amorphous SiO2/HfO2 with an oxide layer of 75% Ge and 25% B was studied in r2SCAN meta-GGA (remark: a learned potential made the glass), where its threshold shift equals -0.161 V, its added thickness equals 2.56 Å and its energy per cation from its crystalline oxide equals 0.318 eV.
Within r2SCAN meta-GGA, amorphous SiO2/HfO2 with a mixed-oxide dipole layer (75% Sc, 25% W) (remark: a learned potential made the glass) is found to have a threshold shift of -0.110 V, an added thickness of 2.68 Å and an energy per cation from its crystalline oxide of 0.209 eV.
amorphous SiO2/HfO2 with a mixed-oxide dipole layer (75% Ag, 25% La) was studied in r2SCAN meta-GGA (remark: a learned potential made the glass), where its threshold shift equals -0.851 V, its added thickness equals 2.15 Å and its energy per cation from its crystalline oxide equals -0.154 eV.
amorphous SiO2/HfO2 with a mixed-oxide dipole layer (50% Gd, 50% Nb) was studied in r2SCAN meta-GGA (remark: a learned potential made the glass), where its threshold shift equals -0.213 V, its added thickness equals 3.03 Å and its energy per cation from its crystalline oxide equals -0.176 eV.
amorphous SiO2/HfO2 with an oxide layer of 75% Zr and 25% W was studied in r2SCAN meta-GGA (remark: a learned potential made the glass), where its threshold shift equals -0.059 V, its added thickness equals 3.09 Å and its energy per cation from its crystalline oxide equals 0.318 eV.
amorphous SiO2/HfO2 with a mixed-oxide dipole layer (50% Bi, 50% Ti) was studied in r2SCAN meta-GGA (remark: a learned potential made the glass), where its threshold shift equals -0.338 V, its added thickness equals 2.81 Å and its energy per cation from its crystalline oxide equals -0.184 eV.
Within r2SCAN meta-GGA, amorphous SiO2/HfO2 with a mixed-oxide dipole layer (75% Pa, 25% Ta) (remark: a learned potential made the glass) is found to have a threshold shift of -0.242 V, an added thickness of 3.32 Å and an energy per cation from its crystalline oxide of 0.231 eV.
amorphous SiO2/HfO2 with an oxide layer of 50% B and 50% Ta was studied in r2SCAN meta-GGA (remark: a learned potential made the glass), where its threshold shift equals -0.271 V, its added thickness equals 2.79 Å and its energy per cation from its crystalline oxide equals 0.187 eV.
amorphous SiO2/HfO2 with a mixed-oxide dipole layer (75% U, 25% Nd) was studied in r2SCAN meta-GGA (remark: a learned potential made the glass), where its threshold shift equals -0.232 V, its added thickness equals 3.78 Å and its energy per cation from its crystalline oxide equals 0.071 eV.
amorphous SiO2/HfO2 with a mixed-oxide dipole layer (75% La, 25% Ba) was studied in r2SCAN meta-GGA (remark: a learned potential made the glass), where its threshold shift equals -0.888 V, its added thickness equals 2.96 Å and its energy per cation from its crystalline oxide equals -0.771 eV.
amorphous SiO2/HfO2 with a mixed-oxide dipole layer (75% Mo, 25% Lu) was studied in r2SCAN meta-GGA (remark: a learned potential made the glass), where its threshold shift equals -0.259 V, its added thickness equals 4.03 Å and its energy per cation from its crystalline oxide equals -0.140 eV.
amorphous SiO2/HfO2 with a mixed-oxide dipole layer (50% In, 50% Sn) was studied in r2SCAN meta-GGA (remark: a learned potential made the glass), where its threshold shift equals -0.106 V, its added thickness equals 2.53 Å and its energy per cation from its crystalline oxide equals 0.599 eV.